Task: estimate the HSE06@PBE result for ZnSnO<sub>2</sub> (P2<sub>1</sub>/m, no. 11).
Answer: calculated band gap E<sub>g</sub> 2.01 eV

Task: estimate the PBEsol result for a sheet of MgFeClBr3 (+1% uniaxial strain in its plane, at right angles to a shortest lattice vector).
Answer: calculated band gap E<sub>g</sub> 0.00 eV

Q: What does PBEsol give for wurtzite GaN (-1% uniaxial strain along [0001])?
A: The calculated band gap E<sub>g</sub> is 1.95 eV.
Measurements on unstrained GaN (P63mc) find a band gap of 3.4 eV (bulk).

Task: estimate the r2SCAN result for Ir2NiCuAl4 (Cmmm).
Answer: calculated band gap E<sub>g</sub> 0.00 eV